{"compound": "Sn4MoHf", "space_group": "I4/mcm, tetragonal", "method": "r2SCAN", "absorption of a small sphere in water (400 to 700 nm) [μm²/μm³]": 11, "absorption of a small sphere in water (700 to 1350 nm) [μm²/μm³]": 2.9}
{"compound": "Ir4TiLa2Si3", "space_group": "P-4m2, tetragonal", "method": "r2SCAN", "absorption of a small sphere in water (400 to 700 nm) [μm²/μm³]": 11, "absorption of a small sphere in water (700 to 1350 nm) [μm²/μm³]": 5.8}
{"compound": "AlRu2Y2", "space_group": "Cmce, orthorhombic", "method": "r2SCAN", "absorption of a small sphere in water (400 to 700 nm) [μm²/μm³]": 15, "absorption of a small sphere in water (700 to 1350 nm) [μm²/μm³]": 4.9}
{"compound": "ordered YTe0.2S0.8", "space_group": "C2/m, monoclinic", "method": "r2SCAN", "absorption of a small sphere in water (400 to 700 nm) [μm²/μm³]": 50, "absorption of a small sphere in water (700 to 1350 nm) [μm²/μm³]": 5.9}
{"compound": "Ga2Ca", "space_group": "P63/mmc, hexagonal", "method": "r2SCAN", "absorption of a small sphere in water (400 to 700 nm) [μm²/μm³]": 9.2, "absorption of a small sphere in water (700 to 1350 nm) [μm²/μm³]": 1.2}
{"compound": "In2Cu", "space_group": "Fm-3m, cubic", "method": "r2SCAN", "absorption of a small sphere in water (400 to 700 nm) [μm²/μm³]": 7.2, "absorption of a small sphere in water (700 to 1350 nm) [μm²/μm³]": 4.1}
{"compound": "PtPdNiMo", "space_group": "P4mm, tetragonal", "method": "r2SCAN", "absorption of a small sphere in water (400 to 700 nm) [μm²/μm³]": 9.7, "absorption of a small sphere in water (700 to 1350 nm) [μm²/μm³]": 3.0}
{"compound": "Mg3Si2", "space_group": "P43212, tetragonal", "method": "r2SCAN", "absorption of a small sphere in water (400 to 700 nm) [μm²/μm³]": 9.5, "absorption of a small sphere in water (700 to 1350 nm) [μm²/μm³]": 3.2}
{"compound": "Zn4Sr5", "space_group": "C2/m, monoclinic", "method": "r2SCAN", "absorption of a small sphere in water (400 to 700 nm) [μm²/μm³]": 52, "absorption of a small sphere in water (700 to 1350 nm) [μm²/μm³]": 5.5}
{"compound": "Zn5RhZr6", "space_group": "Immm, orthorhombic", "method": "r2SCAN", "absorption of a small sphere in water (400 to 700 nm) [μm²/μm³]": 15, "absorption of a small sphere in water (700 to 1350 nm) [μm²/μm³]": 4.9}
{"compound": "InY2S", "space_group": "R3m, rhombohedral", "method": "r2SCAN+rVV10", "absorption of a small sphere in water (400 to 700 nm) [μm²/μm³]": 23, "absorption of a small sphere in water (700 to 1350 nm) [μm²/μm³]": 7.1}
{"compound": "La6P2Te3S", "space_group": "C2/m", "method": "r2SCAN+rVV10", "absorption of a small sphere in water (400 to 700 nm) [μm²/μm³]": 9.3, "absorption of a small sphere in water (700 to 1350 nm) [μm²/μm³]": 21}
{"compound": "Bi2Pd8La", "space_group": "Immm, orthorhombic", "method": "r2SCAN", "absorption of a small sphere in water (400 to 700 nm) [μm²/μm³]": 17, "absorption of a small sphere in water (700 to 1350 nm) [μm²/μm³]": 4.1}
{"compound": "La2Pd3Si5", "space_group": "Ibam", "method": "r2SCAN", "absorption of a small sphere in water (400 to 700 nm) [μm²/μm³]": 15, "absorption of a small sphere in water (700 to 1350 nm) [μm²/μm³]": 6.3}
{"compound": "AlNiAu2", "space_group": "P4mm, tetragonal", "method": "r2SCAN", "absorption of a small sphere in water (400 to 700 nm) [μm²/μm³]": 23, "absorption of a small sphere in water (700 to 1350 nm) [μm²/μm³]": 4.3}
{"compound": "HfTi4Os", "space_group": "C2/m", "method": "r2SCAN", "absorption of a small sphere in water (400 to 700 nm) [μm²/μm³]": 10, "absorption of a small sphere in water (700 to 1350 nm) [μm²/μm³]": 4.9}
{"compound": "Bi2CoSc6", "space_group": "P-62m, hexagonal", "method": "r2SCAN", "absorption of a small sphere in water (400 to 700 nm) [μm²/μm³]": 15, "absorption of a small sphere in water (700 to 1350 nm) [μm²/μm³]": 5.7}
{"compound": "IrMnHf2", "space_group": "Fm-3m, cubic", "method": "r2SCAN", "absorption of a small sphere in water (400 to 700 nm) [μm²/μm³]": 8.7, "absorption of a small sphere in water (700 to 1350 nm) [μm²/μm³]": 3.4}
{"compound": "Cu2PtSn", "space_group": "Pmmn", "method": "r2SCAN", "absorption of a small sphere in water (400 to 700 nm) [μm²/μm³]": 20, "absorption of a small sphere in water (700 to 1350 nm) [μm²/μm³]": 4.9}
{"compound": "Sn2Ta", "space_group": "I4/mcm, tetragonal", "method": "r2SCAN", "absorption of a small sphere in water (400 to 700 nm) [μm²/μm³]": 12, "absorption of a small sphere in water (700 to 1350 nm) [μm²/μm³]": 6.1}
{"compound": "MgIr4Zn8", "space_group": "I4/mmm", "method": "r2SCAN", "absorption of a small sphere in water (400 to 700 nm) [μm²/μm³]": 29, "absorption of a small sphere in water (700 to 1350 nm) [μm²/μm³]": 7.0}
{"compound": "GaIr2LaP", "space_group": "P4/nmm, tetragonal", "method": "r2SCAN", "absorption of a small sphere in water (400 to 700 nm) [μm²/μm³]": 14, "absorption of a small sphere in water (700 to 1350 nm) [μm²/μm³]": 7.8}
{"compound": "Pd5SiSb", "space_group": "P4/mmm, tetragonal", "method": "r2SCAN", "absorption of a small sphere in water (400 to 700 nm) [μm²/μm³]": 18, "absorption of a small sphere in water (700 to 1350 nm) [μm²/μm³]": 4.9}
{"compound": "Li3CmBi2", "space_group": "P-3m1, trigonal", "method": "r2SCAN", "absorption of a small sphere in water (400 to 700 nm) [μm²/μm³]": 10, "absorption of a small sphere in water (700 to 1350 nm) [μm²/μm³]": 2.6}